First-principles data

Q: What does r2SCAN meta-GGA give for BaCu₃Ga₂ (C2/m, monoclinic)?
A: The average atomic basin volume of barium from Bader analysis is 30.2 Å^3, the average atomic basin volume of copper from Bader analysis is 16.1 Å^3 and the average atomic basin volume of gallium from Bader analysis is 20.9 Å^3.

Task: estimate the r2SCAN meta-GGA result for Sr₃TeO₆ (strontium orthotellurate) (R3̄, rhombohedral).
Answer: B/G ratio 2.56, longitudinal speed of sound 5.47 km/s, transverse sound velocity 2.77 km/s, average sound velocity 3.11 km/s, Debye temperature θD 375 K and minimal lattice thermal conductivity (k_min) 1.0 W/m·K

Task: estimate the r2SCAN+U result for Cs2PuCl5 (Pnma).
Answer: size of the spin moment per plutonium atom with spin-orbit interaction included 4.51 μB and total spin magnetic moment with spin-orbit coupling 4.85 μB per formula unit

Task: estimate the r2SCAN+U result for BaMn(SeO₄)₂ (R3̄, rhombohedral).
Answer: second-order elastic constant C15 0.1 GPa

Task: estimate the r2SCAN meta-GGA result for Y₈Cu (P6̄2m, hexagonal).
Answer: V/N 30.5 Å^3/atom

Q: What does r2SCAN shifted to the HSE06 gap give for TlHgRhF₆ (P312, trigonal)?
A: The direct optical absorption onset E_onset at 1 μm⁻¹ is 3.83 eV, the calculated onset energy in excess of the band gap Eg is 0.43 eV, the direct optical absorption onset E_onset at 10 μm⁻¹ is 3.90 eV, the direct absorption coefficient at 589 nm is 0.00 per μm and the maximum theoretical PV efficiency for a 0.5-micrometer-thick absorber (direct absorption only) is 0.2 %.

Q: What does r2SCAN meta-GGA give for Hf₆NiGa₂ (P6̄2m, hexagonal)?
A: The bulk elastic modulus is 129 GPa.

Task: estimate the r2SCAN meta-GGA result for BaRhZn₂ (Cmcm, orthorhombic).
Answer: resistivity × MFP, worst axis 32.3 ×10⁻¹⁶ Ω m²